Compound, Symmetry, Theory, D(EF) [per eV per atom]
YCoRuGa2, I-4m2, r2SCAN, 0.38
Zr4FeIr, I422, r2SCAN, 0.77
Y3NiPt2, P2_1/m, r2SCAN, 0.63
Ba2Ag6Ga3, P-62m, r2SCAN, 0.65
Y3MnAl3Si2, P-62m, r2SCAN, 0.39
Ca2Pd3Bi4, I4/mmm, r2SCAN+rVV10, 0.42
Ni2AuTe3, P-3m1, r2SCAN, 0.33
Y12Co5Bi, Immm, r2SCAN, 0.53
Zr4SbN2S, P-6m2, r2SCAN, 0.31
PdTe4, Pmna, r2SCAN+rVV10, 0.38
Ag4SeF2, Fdd2, r2SCAN, 0.009
YbPtAl, Pnma, r2SCAN, 0.93
RbAl2Br8, C2/m, r2SCAN+rVV10, 0.29
Hf3Nb2Ga3, P63/mcm, r2SCAN, 0.36
Y2NiIr3Ga4, P-4m2, r2SCAN, 0.44
Ta3CoB7, Cmcm, r2SCAN, 0.34